{"formula": "tetragonal BFe2", "case": "pressure: 8 GPa", "xc": "r²SCAN", "lowest optical phonon at the zone centre (negative if imaginary) [cm⁻¹]": -118.6}
{"formula": "monoclinic Cr5Ti", "sg": "C2/m", "case": "biaxially strained by -1.6% in the (010) plane", "xc": "HSE", "calculated band gap [eV]": 0.00}
{"formula": "PbSnSSe", "sg": "P21/m", "xc": "HSE", "volume [Å³ per atom]": 27.7}
{"formula": "rhombohedral AlGaO2", "sg": "R-3m", "case": "+1.2% [1-100] uniaxial strain", "xc": "PET-MAD-S 1.6 (machine-learned potential)", "lowest optical phonon at the zone centre (negative if imaginary) [cm⁻¹]": 142.4}
{"formula": "hexagonal AlGaNi2", "sg": "P63/mmc", "xc": "vdW-DF2", "density of states within about 0.2 eV of the Fermi level [states/eV per atom]": 0.497}
{"formula": "rhombohedral Cd2Hg2Se5Zn", "sg": "R3m", "case": "biaxially strained by +2.4% in the (10-10) plane", "xc": "Stillinger-Weber (force field)", "volume [Å³ per atom]": 27.5}
{"formula": "cubic CuInMgPt", "sg": "F-43m", "xc": "PET-OMAD-S (machine-learned potential)", "remark": "without LO-TO splitting", "highest zone-center phonon [cm⁻¹]": 257}
{"formula": "trigonal InKMo2O8", "sg": "P-3m1", "xc": "GGA-PBEsol", "lowest optical phonon at the zone centre (negative if imaginary) [cm⁻¹]": 38.79, "mean electronic relative permittivity": 3.102, "long-wavelength refractive index (mean over directions)": 1.761, "birefringence (extraordinary less ordinary index)": -0.067}